[r2SCAN+D4] Al4Zr2C5 (space group R-3m, no. 166): shear modulus = 139 GPa, elastic modulus (E) = 338 GPa
[DFT-r2SCAN] KBaYWO6 (space group F-43m), (100) surface: surface energy σ = 1.11 J m-2
[DFT-r2SCAN] Nb5S4 (space group I4/m, no. 87): E_form = -1.02 eV atom⁻¹
[DFT-r2SCAN] SnGeTeSe (space group R3m): atomic volume = 30.1 Å^3/atom